First-principles data

PBE0-D3(BJ)//ωB97X-D3(BJ) predicts that gaseous TeHF (name: fluorohydridotellurium) (remark: this method's mean absolute error is over its lab check's limit) has an adiabatic electron affinity (AEA) of 1.25 eV.
ωB97M-V//ωB97X-D3(BJ) predicts that gaseous PMe(NHtBu) (name: (tert-butylamido)(methyl)phosphorus) (remark: not checked against measurements) has an adiabatic electron affinity (AEA) of 0.48 eV.
ωB97M-V//ωB97X-D3(BJ) predicts that gaseous LiMe (name: methyllithium) (remark: not checked against measurements; more diffuse functions might bind the anion more) has an adiabatic electron affinity (AEA) of 0.16 eV and an anion VDE of 0.15 eV.
ωB97M-V//ωB97X-D3(BJ) gives gaseous TaF3(OSiMe3) (name: trifluoro(trimethylsiloxo)tantalum) (remark: not checked against measurements) an adiabatic electron affinity (AEA) of 1.65 eV.
CCSD(T)//ωB97X-D3(BJ) predicts that gaseous PF3 (name: phosphorus trifluoride) (remark: not checked against measurements; the ion is at best metastable) has an adiabatic electron affinity (AEA) of -0.44 eV and an anion VDE of 2.38 eV.
PBE0-D3(BJ)//ωB97X-D3(BJ) predicts that gaseous SiMe3(OAc) (name: (acetato)trimethylsilane) (remark: not checked against measurements; the ion is at best metastable) has an adiabatic electron affinity (AEA) of -0.88 eV and an anion VDE of 1.29 eV.
CCSD(T)//ωB97X-D3(BJ) predicts that gaseous SeEt2 (name: diethylselenium) (remark: not checked against measurements; the ion is at best metastable) has an adiabatic EA with the anion optimized to a complex of weakly interacting fragments of -0.61 eV and a VDE of the anionic complex of weakly interacting fragments of 1.98 eV.
B2GP-PLYP-D3(BJ)//ωB97X-D3(BJ) gives gaseous Ti(NH2)(NMe2)2 (name: amidobis(dimethylamido)titanium) (remark: not checked against measurements; a ground state's spin is unsure; the ion is at best metastable) an adiabatic electron affinity (AEA) of -0.08 eV and an anion VDE of 0.42 eV.
ωB97M-V//ωB97X-D3(BJ) predicts that gaseous AlF3(OMe2) (name: (dimethyl ether)trifluoroaluminium) (remark: not checked against measurements; the ion is at best metastable; a dipole-bound anion wouldn't show in this basis) has an adiabatic EA with the anion optimized to a complex of weakly interacting fragments of -0.43 eV.
PBE0-D3(BJ)//ωB97X-D3(BJ) predicts that gaseous MgHEt (name: ethylhydridomagnesium) (remark: not checked against measurements; the ion is at best metastable) has an adiabatic electron affinity (AEA) of 0.22 eV and an anion VDE of 0.63 eV.
B2GP-PLYP-D3(BJ)//ωB97X-D3(BJ) gives gaseous PH2(SMe) (name: (methanethiolato)phosphine) (remark: not checked against measurements; the ion is at best metastable) an adiabatic electron affinity (AEA) of -0.20 eV and an anion VDE of 1.14 eV.
ωB97M-V//ωB97X-D3(BJ) predicts that gaseous CHFCl2 (name: dichlorofluoromethane) (remark: not checked against measurements) has an adiabatic EA with the anion optimized to a complex of weakly interacting fragments of 0.70 eV.
r²SCAN-D4//ωB97X-D3(BJ) gives gaseous Si(NC4H8) (name: (pyrrolidino)silicon) (remark: not checked against measurements; a ground state's spin is unsure) an adiabatic electron affinity (AEA) of 0.34 eV and an anion VDE of 0.57 eV.
PBE0-D3(BJ)//ωB97X-D3(BJ) predicts that gaseous Mo(dmae) (name: (2-dimethylaminoethoxo)molybdenum) (remark: not checked against measurements; a ground state's spin is unsure) has an adiabatic electron affinity (anion optimises to a rearranged structure) of 0.24 eV and a vertical detachment energy of the rearranged anion of 0.62 eV.
ωB97M-V//ωB97X-D3(BJ) predicts that gaseous WO2Et (name: ethyldioxotungsten) (remark: not checked against measurements) has an adiabatic electron affinity (anion optimises to a rearranged structure) of 3.08 eV.
ωB97M-V//ωB97X-D3(BJ) gives gaseous GeCl(NHMe2) (name: chloro(dimethylamine)germanium) (remark: not checked against measurements) an adiabatic EA with the anion optimized to a complex of weakly interacting fragments of 0.54 eV.